DFT results

- Si2ON2 (space group Cmc21), interstitial Mn: DD-RSH-CAM (remark: a lower state may be missing; less sure for a partly filled d or f shell; the host's gap may be too wide; this method missed its lab check) transition level above valence band (-1/-3) 7.66 eV, transition level below conduction band (-1/-3) 0.45 eV
- Si, nearest-neighbor Ga_Si–Cᵢ pair, in its lowest form at each charge: HSE06 hybrid DFT transition level above valence band (0/-1) 0.75 eV, pressure coefficient of the transition level's height above the valence band (0/-1) -5 meV/GPa, pressure coefficient of the transition level's depth below the conduction band (0/-1) -13 meV/GPa
- zinc blende BP, point defect Ni_B: G0W0@r²SCAN + r²SCAN relaxation energies (remark: less sure for a partly filled d or f shell; a charge may not be stable; not converged with the cell's size; not checked against measurements) transition level above valence band (-1/-2) 2.03 eV
- HfZrO4 (space group Pc), Sr on Hf's site, an ordered alloy, in its lowest form at each charge: HSE06 hybrid DFT (remark: not checked against measurements) transition level above valence band (0/-2) 1.20 eV, pressure coefficient of the transition level's height above the valence band (0/-2) 0 meV/GPa, pressure coefficient of the transition level's depth below the conduction band (0/-2) 11 meV/GPa
- C (space group Fd-3m), Hg on C's site, net spin 1 μB at charge -1 and 0 μB at charge -2: DD-r²SCAN transition level above valence band (-1/-2) 3.95 eV, transition level below conduction band (-1/-2) 1.64 eV
- interstitial La in amorphous LaAlO₃, mean over cells' lowest sites: HSE06 on r²SCAN geometries (remark: not checked against measurements; a learned potential made the glass; charge or spin leaves the guest in some cells) transition level above valence band (+3/+2) 3.95 eV
- alpha-quartz SiO₂, point defect S_O, in its lowest form at each charge: DD-r²SCAN (remark: not checked against measurements) transition level above valence band (+1/0) 3.24 eV, pressure coefficient of the transition level's height above the valence band (+1/0) 50 meV/GPa, pressure coefficient of the transition level's depth below the conduction band (+1/0) 79 meV/GPa
- aluminum arsenide (AlAs), nearest-neighbor C_As–Hᵢ pair, in its lowest form at each charge: DD-r²SCAN (remark: not checked against measurements) transition level above valence band (0/-2) 1.72 eV, pressure coefficient of the transition level's height above the valence band (0/-2) -33 meV/GPa, pressure coefficient of the transition level's depth below the conduction band (0/-2) 15 meV/GPa
- tetragonal PbTiO₃ (space group #99), point defect Co_Pb: DD-RSH-CAM (remark: less sure for a partly filled d or f shell; this method missed its lab check) transition level above valence band (+1/0) 0.35 eV, transition level below conduction band (+1/0) 3.53 eV, transition level above valence band (0/-1) 3.00 eV, transition level below conduction band (0/-1) 0.88 eV
- Ge on Sn's site in free-standing monolayer 1T-SnSe2: dielectric-dependent range-separated hybrid r²SCAN (remark: one charge is never the lowest in HSE06 (negative U); such values missed their lab check) transition level above valence band (+2/+1) 0.88 eV, transition level below conduction band (+2/+1) 1.48 eV, transition level relative to the vacuum level (+2/+1) -6.16 eV
- 4H-SiC, point defect Bᵢ: r²SCAN with HSE06 band edges (remark: a lower state may be missing; the host's gap may be too narrow) transition level above valence band (+2/+1) 1.56 eV, transition level below conduction band (+2/+1) 1.58 eV, transition level above valence band (+1/-1) 2.65 eV, transition level below conduction band (+1/-1) 0.49 eV
- zinc indium gallium oxide (ZnInGaO₄) (space group #160), substitutional vanadium impurity at the gallium site: HSE06 hybrid DFT (remark: less sure for a partly filled d or f shell; the host's gap may be too narrow; this method missed its lab check) transition level above valence band (+2/+1) 1.20 eV, transition level below conduction band (+2/+1) 1.83 eV, transition level above valence band (+1/0) 2.34 eV, transition level below conduction band (+1/0) 0.70 eV
- monoclinic HfO₂ (space group #14), point defect Tiᵢ: r²SCAN with HSE06 band edges (remark: a lower state may be missing; less sure for a partly filled d or f shell; the host's gap may be too narrow) transition level above valence band (-1/-2) 5.33 eV, transition level below conduction band (-1/-2) 0.35 eV
- interstitial Sc in amorphous Al₂O₃, mean over cells' lowest sites: HSE06 on r²SCAN geometries (remark: not checked against measurements; a learned potential made the glass; charge or spin leaves the guest in some cells) transition level above valence band (+3/+1) 4.11 eV
- CuAu-ordered Ga₀.₅Al₀.₅As (space group #115), point defect Sn_As, an ordered alloy: HSE06 hybrid DFT (remark: a lower state may be missing; not checked against measurements) transition level above valence band (0/-1) 0.51 eV, transition level below conduction band (0/-1) 1.34 eV
- zinc-blende InP (space group F-43m), Ti on In's site: G0W0@r²SCAN + r²SCAN+rVV10 relaxation energies (remark: less sure for a partly filled d or f shell; not converged with the cell's size; not checked against measurements) transition level above valence band (+1/0) 1.05 eV [experiment: InP (F-43m): defect level below the conduction band = 0.63 eV (for Ti, deep donor, Ti3+/Ti4+ transition)]
- alpha-Al₂O₃, point defect Mnᵢ: G0W0@r²SCAN + r²SCAN relaxation energies (remark: a lower state may be missing; less sure for a partly filled d or f shell; the host's gap may be too narrow; a doubtful quasiparticle; not converged with the cell's size; not checked against measurements) transition level above valence band (+2/+1) 5.66 eV
- substitutional V on the W site in freestanding monolayer 2H-WTe₂: r²SCAN+rVV10 (remark: such values missed their lab check) transition level above valence band (0/-1) 0.42 eV, transition level below conduction band (0/-1) 0.76 eV, transition level relative to the vacuum level (0/-1) -4.46 eV
- Ge, point defect Hf_Ge: G0W0@r²SCAN + r²SCAN relaxation energies (remark: an unsure finite-size correction; spin-orbit coupling matters here, and is left out; less sure for a partly filled d or f shell; a charge may not be stable; not converged with the cell's size; not checked against measurements) transition level above valence band (0/-1) 0.85 eV
- zinc oxide (ZnO), point defect As_Zn, in its lowest form at each charge: DD-r²SCAN (remark: not checked against measurements) transition level above valence band (+3/+1) 2.12 eV, pressure coefficient of the transition level's height above the valence band (+3/+1) -22 meV/GPa, pressure coefficient of the transition level's depth below the conduction band (+3/+1) 38 meV/GPa
- Ti adatom on freestanding monolayer 1T-PtSe₂: rev-vdW-DF2 (remark: such values missed their lab check) transition level above valence band (+2/+1) -0.51 eV, transition level below conduction band (+2/+1) 1.82 eV, transition level relative to the vacuum level (+2/+1) -6.38 eV
- beta-Si₃N₄, nearest-neighbor Ge_Si–Hᵢ pair, in its lowest form at each charge: DD-r²SCAN (remark: not checked against measurements) transition level above valence band (+1/-1) 3.61 eV, pressure coefficient of the transition level's height above the valence band (+1/-1) 0 meV/GPa, pressure coefficient of the transition level's depth below the conduction band (+1/-1) 14 meV/GPa
- an adatom of F on free-standing monolayer 1T-HfS2: HSE06 hybrid DFT (remark: the same atoms are lower as another defect; such values missed their lab check) transition level above valence band (+1/-1) 0.43 eV, transition level below conduction band (+1/-1) 1.75 eV, transition level relative to the vacuum level (+1/-1) -6.62 eV
- Bi vacancy in freestanding monolayer BiOCl: r²SCAN+rVV10 + spin-orbit coupling (remark: a carrier spreads over the cell; such values missed their lab check) transition level above valence band (-1/-2) 0.90 eV, transition level below conduction band (-1/-2) 1.94 eV, transition level relative to the vacuum level (-1/-2) -6.83 eV
- monoclinic Ga₂O₃, point defect Cᵢ, net spin 1 μB at charge -1 and 0 μB at charge -2: HSE06 hybrid DFT transition level above valence band (-1/-2) 3.76 eV, transition level below conduction band (-1/-2) 0.45 eV
- tetragonal ZrO₂, point defect Hᵢ: DD-RSH-CAM (remark: this method missed its lab check) transition level above valence band (+1/-1) 4.77 eV, transition level below conduction band (+1/-1) 1.90 eV
- gallium nitride (GaN), point defect Sr_Ga, in its lowest form at each charge: r2SCAN meta-GGA (remark: one charge would lose its carrier to a band; not checked against measurements) transition level above valence band (+1/0) -0.03 eV, pressure coefficient of the transition level's height above the valence band (+1/0) -3 meV/GPa, pressure coefficient of the transition level's depth below the conduction band (+1/0) 39 meV/GPa
- vacant S site in a free-standing single puckered layer of SnS: rev-vdW-DF2 (remark: its spin or shape changed in this method; such values missed their lab check) transition level above valence band (+1/0) 0.38 eV, transition level below conduction band (+1/0) 1.12 eV, transition level relative to the vacuum level (+1/0) -4.41 eV
- c-BN, point defect Nᵢ, in its lowest form at each charge: DD-r²SCAN (remark: not checked against measurements) transition level above valence band (0/-1) 3.76 eV, pressure coefficient of the transition level's height above the valence band (0/-1) 6 meV/GPa, pressure coefficient of the transition level's depth below the conduction band (0/-1) -2 meV/GPa
- indium arsenide (InAs), point defect Ge_In: DD-RSH-CAM + a hydrogenic model with r²SCAN's band mass (remark: spin-orbit coupling matters here, and is left out; this method missed its lab check) transition level above valence band (+1/0) 0.53 eV, transition level below conduction band (+1/0) 0.00 eV
- O_Se substitutional impurity in free-standing monolayer SnSe with a puckered honeycomb lattice: dielectric-dependent range-separated hybrid r²SCAN (remark: an unsure charge correction; a charge is only barely stable; such values missed their lab check) transition level above valence band (+2/0) 0.03 eV, transition level below conduction band (+2/0) 2.16 eV, transition level relative to the vacuum level (+2/0) -5.05 eV
- rhombohedral Bi₂Te₃, point defect B_Te, on the 6c site with 3 Bi + 2 Te neighbours at a mean 3.36 Å: G0W0@r²SCAN + r²SCAN+rVV10 relaxation energies (remark: spin-orbit coupling matters here, and is left out; a charge may not be stable; not converged with the cell's size; not checked against measurements) transition level above valence band (-1/-2) 0.69 eV